Computed values

With Boltzmann equation in the hybrid HSE06, we obtain for Sn3Se4 (Pbam) (temperature: 300) a mean fractional phonon linewidth ⟨Γ/ω⟩ at T = 300 K from HSE06 of 2.9 % and a coherence (tunnelling) conductivity normalised to total κ<sub>L</sub> at 300 K (HSE06 + BTE) of 9.72 %.
Calculations on melilite-type Sr<sub>2</sub>ZnGe<sub>2</sub>O<sub>7</sub> with Boltzmann equation in the hybrid HSE06 yield a mean fractional phonon linewidth ⟨Γ/ω⟩ at T = 300 K from HSE06 of 11.6 %.